gaseous LaH(NEtMe)2, name: bis(ethylmethylamido)hydridolanthanum / ωB97X-D3(BJ) / La–H distance (center to ligand) 2.191 angstrom / min. La-N distance (centre to ligand) 2.281 angstrom / center-to-ligand d_max(La–N) 2.287 angstrom / H–La–N interatomic angle 117 deg / θ_N-La-N 126 deg